Calculated properties

Ta3ZnC2 (space group P63/mmc) / TM / average DOS within approximately ±0.4 eV of the Fermi level: 0.388 states/eV per atom
Ni₃AgAl₂ (space group No. 123) / LAK / average DOS within approximately ±0.4 eV of the Fermi level: 0.460 states/eV per atom
Sr3Si5 (space group P31m) / MGGAC / average DOS within approximately ±0.4 eV of the Fermi level: 0.256 states/eV per atom
RuRh₄Pt₇ (space group No. 164) / HISS / average DOS within approximately ±0.4 eV of the Fermi level: 1.003 states/eV per atom
Cr2GaC MAX phase (space group P63/mmc), Pb substituting for Ga, 1 in 8 / LDA / average DOS within approximately ±0.4 eV of the Fermi level: 1.064 states/eV per atom / net spin magnetic moment per cell: 0.020 μB / largest atomic spin magnetic moment: 0.103 μB
FeAl₂ (space group No. 123), substitutional Ru impurity at the Fe site (Ru_Fe), substitution level 1/8 / HSE / average DOS within approximately ±0.4 eV of the Fermi level: 0.284 states/eV per atom / electron spin polarization in an energy window around EF: -7.07 % / net spin magnetic moment per cell: 14.28 μB / largest atomic spin magnetic moment: 2.538 μB
RuPtNiAl3 (space group P4mm) / SOGGA / average DOS within approximately ±0.4 eV of the Fermi level: 0.326 states/eV per atom
LaPt₃B (space group No. 6) / GGA-PBEsol / average DOS within approximately ±0.4 eV of the Fermi level: 0.181 states/eV per atom
Pt5Au (space group P4/mmm), Ga substituting for Pt (site 3 of 3), 1 in 20 / MS0 / average DOS within approximately ±0.4 eV of the Fermi level: 1.141 states/eV per atom
211 MAX phase Ta₂AlC, substitutional Co impurity at the Ta site (Co_Ta), substitution level 1/16 / HSE / average DOS within approximately ±0.4 eV of the Fermi level: 0.309 states/eV per atom
HfTiP (space group No. 157), neutral missing P atom (v_P) (next to 3 Hf and 6 Ti), 27-atom host supercell / EV93 / average DOS within approximately ±0.4 eV of the Fermi level: 0.608 states/eV per atom
MnHgTe2 (space group R-3m), Ga substituting for Hg, 1 in 7 / r²SCAN (remark: doubtful: it relaxed to a cell whose proportions differ from the given one's by over 8%) / average DOS within approximately ±0.4 eV of the Fermi level: 0.443 states/eV per atom / electron spin polarization in an energy window around EF: 30.54 % / net spin magnetic moment per cell: 27.55 μB / largest atomic spin magnetic moment: 4.199 μB
NbW₃Se₆Te₂ (space group No. 156), neutral Nb-on-Te antisite defect (Nb_Te) (site 1 of 2), 36-atom host supercell / MS-B86bl / average DOS within approximately ±0.4 eV of the Fermi level: 0.352 states/eV per atom
Ti₆TaIn₅ (space group No. 65), substitutional Sn impurity at the In site (Sn_In) (site 1 of 3), x_Sn = 10% / r2SCAN+SOC / average DOS within approximately ±0.4 eV of the Fermi level: 0.892 states/eV per atom
ScCuIn (space group No. 194), neutral interstitial Sc (Scᵢ), 36-atom host supercell / r2SCAN+SOC / average DOS within approximately ±0.4 eV of the Fermi level: 0.623 states/eV per atom
Zr₆Sn₂O (space group No. 128) / HSE / average DOS within approximately ±0.4 eV of the Fermi level: 0.476 states/eV per atom
ScRh₃B₂ (space group No. 191) / BEEF-vdW / average DOS within approximately ±0.4 eV of the Fermi level: 0.453 states/eV per atom
FeCo₅Al₆ (space group No. 65), neutral B in an interstitial position (Bᵢ), 36-atom host supercell / r²SCAN / average DOS within approximately ±0.4 eV of the Fermi level: 0.300 states/eV per atom
YCoSb₂ (space group No. 129), neutral missing Y atom (v_Y), 32-atom host supercell / HSE03 / average DOS within approximately ±0.4 eV of the Fermi level: 0.357 states/eV per atom / electron spin polarization in an energy window around EF: -17.55 % / net spin magnetic moment per cell: 14.03 μB / largest atomic spin magnetic moment: 1.761 μB
Hf₂AlGe₄ (space group No. 115), substitutional Mn impurity at the Hf site (Mn_Hf), substitution level 1/8 / r²SCAN / average DOS within approximately ±0.4 eV of the Fermi level: 0.312 states/eV per atom / electron spin polarization in an energy window around EF: 12.87 % / net spin magnetic moment per cell: 2.8 μB / largest atomic spin magnetic moment: 3.718 μB
TiHfTaSe₆ (space group No. 156), neutral H in an interstitial position (Hᵢ), 36-atom host supercell / HSE06+D3(BJ) / average DOS within approximately ±0.4 eV of the Fermi level: 0.299 states/eV per atom
CaLaBi₆ (space group No. 123) / r²SCAN / average DOS within approximately ±0.4 eV of the Fermi level: 0.545 states/eV per atom
Zr₂AuC (space group No. 194), neutral missing Zr atom (v_Zr), 32-atom host supercell / HSE / average DOS within approximately ±0.4 eV of the Fermi level: 0.559 states/eV per atom
SrPdIn₄ (space group No. 11), substitutional Au impurity at the Pd site (Au_Pd), substitution level 1/4 / r2SCAN+rVV10 / average DOS within approximately ±0.4 eV of the Fermi level: 0.340 states/eV per atom